Calculated properties

## HfTiTa8Mo2 (P-1)
GGA-PBEsol results
polycrystalline longitudinal sound velocity: 4.287 km/s
transverse wave speed cT in a polycrystalline solid: 1.998 km/s
ΘD (elastic): 258.6 K

## In5P3As2 (Imm2)
r2SCAN meta-GGA results
polycrystalline longitudinal sound velocity: 4.599 km/s
transverse wave speed cT in a polycrystalline solid: 2.529 km/s
ΘD (elastic): 280.4 K

## Pd7PtIn4 (P-1)
GGA-PBEsol results
polycrystalline longitudinal sound velocity: 4.424 km/s
transverse wave speed cT in a polycrystalline solid: 2.135 km/s
ΘD (elastic): 282.4 K

## Zn3GaN4 (P-43m)
BEEF-vdW results
polycrystalline longitudinal sound velocity: 5.857 km/s
transverse wave speed cT in a polycrystalline solid: 2.773 km/s
ΘD (elastic): 402.2 K

## RuNi3Al4 (Im-3m)
PET-OMat-S (machine-learned potential) results
polycrystalline longitudinal sound velocity: 6.571 km/s
transverse wave speed cT in a polycrystalline solid: 3.517 km/s
ΘD (elastic): 504.7 K

## Rb2MgCdF6 (Fm-3m)
PET-MAD-S 1.6 (machine-learned potential) results
polycrystalline longitudinal sound velocity: 4.915 km/s
transverse wave speed cT in a polycrystalline solid: 2.671 km/s
ΘD (elastic): 359.3 K

## NbV4Ge (Cmmm)
GGA-PBEsol results
polycrystalline longitudinal sound velocity: 5.878 km/s
transverse wave speed cT in a polycrystalline solid: 2.507 km/s
ΘD (elastic): 350.2 K

## Al3As2Sb (Cmc2_1)
GGA-PBEsol results
polycrystalline longitudinal sound velocity: 5.288 km/s
transverse wave speed cT in a polycrystalline solid: 2.934 km/s
ΘD (elastic): 333.6 K

## MgZr3C (Pm-3m)
MACE-MPA-0 (machine-learned potential) results
polycrystalline longitudinal sound velocity: 5.944 km/s
transverse wave speed cT in a polycrystalline solid: 3.255 km/s
ΘD (elastic): 402.4 K

## HfWGa4 (F-43m)
PET-OMat-S (machine-learned potential) results
polycrystalline longitudinal sound velocity: 3.365 km/s
transverse wave speed cT in a polycrystalline solid: 0.620 km/s
ΘD (elastic): 83.66 K

## Sc3Ir2Ag (Cmmm)
GGA-PBEsol results
polycrystalline longitudinal sound velocity: 4.643 km/s
transverse wave speed cT in a polycrystalline solid: 2.315 km/s
ΘD (elastic): 300.1 K

## NbOsAs (F-43m)
MACE-MPA-0 (machine-learned potential) results
polycrystalline longitudinal sound velocity: 4.980 km/s
transverse wave speed cT in a polycrystalline solid: 2.031 km/s
ΘD (elastic): 260.1 K